DFT results

At the PBE level, frankdicksonite (BaF2) (-1% equibiaxial strain in (110)) shows an energy relative to the unstrained cell of 1.477 meV/atom and a mean in-plane stress, positive in tension of -0.930 GPa.
According to MACE-MPA-0 (machine-learned potential), RuIrO4 (P21/c, monoclinic) (-1.5% equibiaxial strain in (001)) has an energy relative to the unstrained cell of 6.467 meV/atom and a mean in-plane stress, positive in tension of -6.927 GPa.
According to LDA, BaPbTi2O6 (P4/mmm) (-2.25% biaxial strain in the (001) plane) has an energy relative to the unstrained cell of 15.94 meV/atom and a mean in-plane stress, positive in tension of -9.742 GPa.
According to PET-OMAD-S (machine-learned potential), a 2D form of V2O5 (εxx = +3%, other strain components zero, x ∥ shortest lattice vector) has an energy relative to the unstrained cell of 7.027 meV/atom and a uniaxial stress, positive in tension of 2.644 N/m.
At the PET-OMat-S (machine-learned potential) level, Nb2WMo2 (I4/mmm) (-4.5% uniaxial strain along [100]) shows an energy relative to the unstrained cell of 34.40 meV/atom and a uniaxial stress, positive in tension of -15.00 GPa.
At the PBEsol level, NaAgO (F-43m, cubic) (+1% equibiaxial strain in (001)) shows an energy relative to the unstrained cell of 1.168 meV/atom and a mean in-plane stress, positive in tension of 1.459 GPa.
At the PBE+D3(BJ) level, SrSnO3 (Imma) (-1.5% biaxial strain in the (001) plane) shows an energy relative to the unstrained cell of 5.001 meV/atom and a mean in-plane stress, positive in tension of -3.975 GPa.
At the PBE level, CdSeO3 (Pnma, orthorhombic) (+0.8% equibiaxial strain in (010)) shows an energy relative to the unstrained cell of 0.577 meV/atom and a mean in-plane stress, positive in tension of 0.780 GPa.
At the PBEsol level, a sheet of WSe2 (+3% uniaxial strain in its plane, at right angles to a shortest lattice vector) shows an energy relative to the unstrained cell of 10.65 meV/atom and a uniaxial stress, positive in tension of 3.800 N/m.
According to PET-MAD-S 1.6 (machine-learned potential), monoclinic HfO2 (P21/c) (+2.4% biaxial strain in the (001) plane, other dimensions held) has an energy relative to the unstrained cell of 21.68 meV/atom and a mean in-plane stress, positive in tension of 11.81 GPa.
According to r²SCAN, wurtzite SiGe (P63mc, hexagonal) (-2.25% uniaxial deformation along [1-100]) has an energy relative to the unstrained cell of 5.714 meV/atom and a uniaxial stress, positive in tension of -3.798 GPa.
At the GFN1-xTB (tight binding) level, GeSi3 (P3m1, trigonal) (-1.6% uniaxial deformation along [0001]) shows an energy relative to the unstrained cell of 2.666 meV/atom and a uniaxial stress, positive in tension of -2.375 GPa.